Calculated properties

Mg2InRuO6 (R3) was studied in r²SCAN, where its rigidity modulus equals 82 GPa and its modulus of elasticity equals 213 GPa.

Re3OsN (P-6m2) was studied in r²SCAN, where its rigidity modulus equals 230 GPa and its modulus of elasticity equals 583 GPa.

Within r²SCAN, Co2ZnSi (P-6m2) is found to have a rigidity modulus of 85 GPa and a modulus of elasticity of 219 GPa.

Ru₃Mo (P6₃/mmc) was studied in r²SCAN, where its rigidity modulus equals 172 GPa and its modulus of elasticity equals 439 GPa.